Calculated properties

r²SCAN predicts that MgPt15Si8 (space group I-4m2) has a volume of 16 Å³ per atom.
the study of a defect (r2SCAN, against HSE06's band edges) gives the point defect Cl_i in Bi6MoO12 (space group R-3) a defect's formation energy in mid-gap, under the growth that favours it of 2.81 eV and a mid-gap cost of interstitial Cl from its element of 1.07 eV.